Task: estimate the r²SCAN result for an O atom (bonded to 3 In and 1 Ga; 3.89 Å from the defect) at an O vacancy holding one H (charge +1; as H on metal; the missing O was bonded to 3 In and 1 Ga; nearest metals In at 2.0 Å, In at 2.1 Å, Ga at 2.1 Å, In at 2.7 Å and Ga at 3.7 Å) in amorphous InGaO_x (In/Ga = 3/1) (remark: not checked against measurements; a learned potential made the glass; without the cell's charged background, about 0.2 eV higher per unit of positive charge; with the core hole its sign may differ).
Answer: initial-state O 1s core-level shift (CLS) from the mean O binding energy in the defect-free film 0.98 eV and O 1s BE shift (initial state only, same atom, defective minus pristine) 0.03 eV